Simulation summary

Compound & Space group & Method & Result \\
\hline
Ca9In4H & I4/m & r2SCAN & ħω_p (intraband, unscreened) 1.84 eV; lowest bare plasma energy over all polarisations 1.57 eV; position of the lowest plasmon resonance 10.50 eV; plasmonic quality factor −ε$_{1}$/ε$_{2}$ at 633 nm 0.45; α$_{s}$ (opaque sample) 44 %; visible light transmission (VLT) through a 10 nm film 38 % \\
La$_{7}$Co$_{2}$Zn$_{2}$ & Cmmm, No. 65 & r2SCAN & ħω_p (intraband, unscreened) 2.99 eV; lowest bare plasma energy over all polarisations 2.77 eV; position of the lowest plasmon resonance 10.37 eV; plasmonic quality factor −ε$_{1}$/ε$_{2}$ at 633 nm 0.14; α$_{s}$ (opaque sample) 40 %; visible light transmission (VLT) through a 10 nm film 24 % \\
BaMgAu$_{2}$Al$_{2}$ & P-3m1, No. 164 & r2SCAN & ħω_p (intraband, unscreened) 5.03 eV; lowest bare plasma energy over all polarisations 1.10 eV; position of the lowest plasmon resonance 8.22 eV; plasmonic quality factor −ε$_{1}$/ε$_{2}$ at 633 nm 0.14; α$_{s}$ (opaque sample) 39 %; visible light transmission (VLT) through a 10 nm film 29 % \\
MgNi$_{5}$P$_{3}$ & Cmcm, No. 63 & r2SCAN & ħω_p (intraband, unscreened) 2.57 eV; lowest bare plasma energy over all polarisations 2.20 eV; position of the lowest plasmon resonance 19.95 eV; plasmonic quality factor −ε$_{1}$/ε$_{2}$ at 633 nm 0.14; α$_{s}$ (opaque sample) 43 %; visible light transmission (VLT) through a 10 nm film 28 % \\
Ag$_{3}$FeO$_{4}$ & I-42m, No. 121 & r2SCAN+U & ħω_p (intraband, unscreened) 1.93 eV; lowest bare plasma energy over all polarisations 1.83 eV; position of the lowest plasmon resonance 1.78 eV; transparency bandwidth above the plasmon resonance 0.00 eV; α$_{s}$ (opaque sample) 61 %; visible light transmission (VLT) through a 10 nm film 89 % \\
Sc$_{2}$Cu$_{3}$Ga & R-3m, No. 166 & r2SCAN & ħω_p (intraband, unscreened) 4.59 eV; lowest bare plasma energy over all polarisations 4.38 eV; position of the lowest plasmon resonance 14.02 eV; plasmonic quality factor −ε$_{1}$/ε$_{2}$ at 633 nm 0.42; α$_{s}$ (opaque sample) 38 %; visible light transmission (VLT) through a 10 nm film 38 % \\
Y2ScPd3 & P-3m1 & r2SCAN & ħω_p (intraband, unscreened) 5.64 eV; lowest bare plasma energy over all polarisations 5.34 eV; position of the lowest plasmon resonance 10.99 eV; plasmonic quality factor −ε$_{1}$/ε$_{2}$ at 633 nm 0.82; α$_{s}$ (opaque sample) 39 %; visible light transmission (VLT) through a 10 nm film 51 % \\
CaAu$_{3}$Ge$_{2}$ & C2/m, No. 12 & r2SCAN & ħω_p (intraband, unscreened) 4.43 eV; lowest bare plasma energy over all polarisations 3.53 eV; position of the lowest plasmon resonance 12.47 eV; plasmonic quality factor −ε$_{1}$/ε$_{2}$ at 633 nm 0.11; α$_{s}$ (opaque sample) 38 %; visible light transmission (VLT) through a 10 nm film 20 % \\
LaNi2Sn2 & P4/nmm & r2SCAN & ħω_p (intraband, unscreened) 4.34 eV; lowest bare plasma energy over all polarisations 3.82 eV; position of the lowest plasmon resonance 13.83 eV; plasmonic quality factor −ε$_{1}$/ε$_{2}$ at 633 nm 0.09; α$_{s}$ (opaque sample) 45 %; visible light transmission (VLT) through a 10 nm film 38 % \\
Ca$_{2}$PdPt$_{3}$Sb$_{4}$ & P-4m2, No. 115 & r2SCAN & ħω_p (intraband, unscreened) 4.12 eV; lowest bare plasma energy over all polarisations 3.60 eV; position of the lowest plasmon resonance 13.93 eV; plasmonic quality factor −ε$_{1}$/ε$_{2}$ at 633 nm 0.56; α$_{s}$ (opaque sample) 42 %; visible light transmission (VLT) through a 10 nm film 47 % \\
Ca2Au3Zn4Al & P-4m2 & r2SCAN & ħω_p (intraband, unscreened) 5.68 eV; lowest bare plasma energy over all polarisations 3.98 eV; position of the lowest plasmon resonance 10.86 eV; plasmonic quality factor −ε$_{1}$/ε$_{2}$ at 633 nm 1.1; α$_{s}$ (opaque sample) 25 %; visible light transmission (VLT) through a 10 nm film 32 % \\
LaNi$_{4}$Sn$_{12}$ & Im-3, No. 204 & r2SCAN & ħω_p (intraband, unscreened) 3.45 eV; position of the lowest plasmon resonance 14.16 eV; plasmonic quality factor −ε$_{1}$/ε$_{2}$ at 633 nm 0.19; α$_{s}$ (opaque sample) 33 %; visible light transmission (VLT) through a 10 nm film 13 %; mean interband ε″ (800–2500 nm) 55 \\
Ca$_{3}$Zn$_{8}$ & Immm, No. 71 & r2SCAN & ħω_p (intraband, unscreened) 5.99 eV; lowest bare plasma energy over all polarisations 5.09 eV; position of the lowest plasmon resonance 11.36 eV; plasmonic quality factor −ε$_{1}$/ε$_{2}$ at 633 nm 1.7; α$_{s}$ (opaque sample) 21 %; visible light transmission (VLT) through a 10 nm film 41 % \\
La$_{2}$Rh$_{4}$Ga$_{3}$ & Cmce, No. 64 & r2SCAN & ħω_p (intraband, unscreened) 2.67 eV; lowest bare plasma energy over all polarisations 2.36 eV; position of the lowest plasmon resonance 13.94 eV; α$_{s}$ (opaque sample) 44 %; visible light transmission (VLT) through a 10 nm film 22 %; hyperbolic bandwidth 0.00 eV \\
Ca$_{2}$PtAu$_{3}$Ge$_{4}$ & P-4m2, No. 115 & r2SCAN & ħω_p (intraband, unscreened) 5.17 eV; lowest bare plasma energy over all polarisations 4.12 eV; position of the lowest plasmon resonance 13.77 eV; plasmonic quality factor −ε$_{1}$/ε$_{2}$ at 633 nm 0.73; α$_{s}$ (opaque sample) 35 %; visible light transmission (VLT) through a 10 nm film 42 % \\
Zr$_{6}$IrAu & I4/mmm, No. 139 & r2SCAN & ħω_p (intraband, unscreened) 3.49 eV; lowest bare plasma energy over all polarisations 3.08 eV; position of the lowest plasmon resonance 16.03 eV; plasmonic quality factor −ε$_{1}$/ε$_{2}$ at 633 nm 0.34; α$_{s}$ (opaque sample) 36 %; visible light transmission (VLT) through a 10 nm film 21 % \\
ScZr$_{6}$In & P-6m2, No. 187 & r2SCAN & ħω_p (intraband, unscreened) 1.50 eV; lowest bare plasma energy over all polarisations 1.39 eV; position of the lowest plasmon resonance 9.26 eV; plasmonic quality factor −ε$_{1}$/ε$_{2}$ at 633 nm 0.11; α$_{s}$ (opaque sample) 38 %; visible light transmission (VLT) through a 10 nm film 20 % \\
C15 Laves phase BaPd$_{2}$ & Fd-3m, No. 227 & r2SCAN & ħω_p (intraband, unscreened) 2.00 eV; position of the lowest plasmon resonance 8.06 eV; interband threshold energy E$_{ib}$ 0.31 eV; α$_{s}$ (opaque sample) 51 %; visible light transmission (VLT) through a 10 nm film 23 %; mean interband ε″ (800–2500 nm) 17 \\
Hf$_{2}$NbGe & P4/mmm, No. 123 & r2SCAN & ħω_p (intraband, unscreened) 4.11 eV; lowest bare plasma energy over all polarisations 3.76 eV; position of the lowest plasmon resonance 18.98 eV; α$_{s}$ (opaque sample) 44 %; visible light transmission (VLT) through a 10 nm film 23 %; hyperbolic bandwidth 0.00 eV \\
Sr$_{4}$Au$_{5}$Ge$_{2}$ & P2/m, No. 10 & r2SCAN & ħω_p (intraband, unscreened) 3.33 eV; lowest bare plasma energy over all polarisations 2.52 eV; position of the lowest plasmon resonance 9.65 eV; plasmonic quality factor −ε$_{1}$/ε$_{2}$ at 633 nm 0.79; α$_{s}$ (opaque sample) 44 %; visible light transmission (VLT) through a 10 nm film 46 % \\
RuIr$_{5}$Ga$_{6}$ & Immm, No. 71 & r2SCAN & ħω_p (intraband, unscreened) 5.36 eV; lowest bare plasma energy over all polarisations 5.31 eV; position of the lowest plasmon resonance 19.82 eV; α$_{s}$ (opaque sample) 47 %; visible light transmission (VLT) through a 10 nm film 28 %; hyperbolic bandwidth 0.00 eV \\
HfTaMnRu & P4mm, No. 99 & r2SCAN & ħω_p (intraband, unscreened) 3.60 eV; lowest bare plasma energy over all polarisations 3.21 eV; position of the lowest plasmon resonance 15.81 eV; α$_{s}$ (opaque sample) 46 %; visible light transmission (VLT) through a 10 nm film 15 %; hyperbolic bandwidth 0.00 eV \\
Ba$_{2}$PdGa$_{3}$Al$_{4}$ & P-4m2, No. 115 & r2SCAN & ħω_p (intraband, unscreened) 3.79 eV; lowest bare plasma energy over all polarisations 2.81 eV; position of the lowest plasmon resonance 12.03 eV; α$_{s}$ (opaque sample) 41 %; visible light transmission (VLT) through a 10 nm film 18 %; hyperbolic bandwidth 0.00 eV \\
Cu$_{2}$Al & I4/mmm, No. 139 & r2SCAN & ħω_p (intraband, unscreened) 7.78 eV; lowest bare plasma energy over all polarisations 6.48 eV; position of the lowest plasmon resonance 15.99 eV; plasmonic quality factor −ε$_{1}$/ε$_{2}$ at 633 nm 0.85; α$_{s}$ (opaque sample) 28 %; visible light transmission (VLT) through a 10 nm film 39 % \\
MgNiIrSn & F-43m, No. 216 & r2SCAN & ħω_p (intraband, unscreened) 6.00 eV; position of the lowest plasmon resonance 17.70 eV; plasmonic quality factor −ε$_{1}$/ε$_{2}$ at 633 nm 0.05; α$_{s}$ (opaque sample) 40 %; visible light transmission (VLT) through a 10 nm film 35 %; mean interband ε″ (800–2500 nm) 17 \\
TiVC & Pnma, No. 62 & r2SCAN & ħω_p (intraband, unscreened) 3.57 eV; lowest bare plasma energy over all polarisations 2.38 eV; position of the lowest plasmon resonance 17.35 eV; α$_{s}$ (opaque sample) 47 %; visible light transmission (VLT) through a 10 nm film 23 %; hyperbolic bandwidth 0.00 eV \\
La$_{3}$RuTe$_{2}$ & I4/mmm, No. 139 & r2SCAN+rVV10 & ħω_p (intraband, unscreened) 2.82 eV; lowest bare plasma energy over all polarisations 1.17 eV; position of the lowest plasmon resonance 10.80 eV; α$_{s}$ (opaque sample) 64 %; visible light transmission (VLT) through a 10 nm film 49 %; hyperbolic bandwidth 0.16 eV \\
Hf$_{2}$Ir & I4/mcm, No. 140 & r2SCAN & ħω_p (intraband, unscreened) 3.55 eV; lowest bare plasma energy over all polarisations 3.16 eV; position of the lowest plasmon resonance 16.22 eV; α$_{s}$ (opaque sample) 43 %; visible light transmission (VLT) through a 10 nm film 26 %; hyperbolic bandwidth 0.00 eV \\
Mg$_{2}$Au$_{8}$Sb & C2/m, No. 12 & r2SCAN & ħω_p (intraband, unscreened) 5.42 eV; lowest bare plasma energy over all polarisations 5.17 eV; plasmonic quality factor −ε$_{1}$/ε$_{2}$ at 633 nm 0.93; α$_{s}$ (opaque sample) 26 %; visible light transmission (VLT) through a 10 nm film 23 %; hyperbolic bandwidth 0.00 eV \\
La$_{3}$Pd$_{2}$Ga$_{3}$ & P-62m, No. 189 & r2SCAN & ħω_p (intraband, unscreened) 3.69 eV; lowest bare plasma energy over all polarisations 2.90 eV; position of the lowest plasmon resonance 12.68 eV; plasmonic quality factor −ε$_{1}$/ε$_{2}$ at 633 nm 0.52; α$_{s}$ (opaque sample) 38 %; visible light transmission (VLT) through a 10 nm film 29 % \\
Gd$_{2}$AuAl$_{6}$Si$_{4}$ & R-3m, No. 166 & r2SCAN & ħω_p (intraband, unscreened) 3.96 eV; lowest bare plasma energy over all polarisations 1.50 eV; position of the lowest plasmon resonance 15.54 eV; α$_{s}$ (opaque sample) 49 %; visible light transmission (VLT) through a 10 nm film 24 %; hyperbolic bandwidth 0.25 eV \\
Mg$_{7}$Ga$_{2}$ & P-31m, No. 162 & r2SCAN & ħω_p (intraband, unscreened) 6.26 eV; lowest bare plasma energy over all polarisations 5.99 eV; position of the lowest plasmon resonance 11.88 eV; plasmonic quality factor −ε$_{1}$/ε$_{2}$ at 633 nm 2.0; α$_{s}$ (opaque sample) 13 %; visible light transmission (VLT) through a 10 nm film 17 % \\